Computed values

Compound & Space group & Method & Result \\
\hline
YVMnSi₂ & I4̄m2, #119 & r2SCAN & CIE 1976 lightness 76; CIELAB a* 0.00; yellowness (b*) 5; C* 5 \\
TaPd₄Cu₃ & I4/mmm, #139 & r2SCAN & Ta 5d orbital occupancy per atom 3.7; Ta 5d-band center vs. EF (occupied states) -3.64 eV; Pd 4d orbital occupancy per atom 9.3; Pd 4d-band center vs. EF (occupied states) -3.57 eV; Cu 3d orbital occupancy per atom 9.8; Cu 3d-band center vs. EF (occupied states) -2.54 eV \\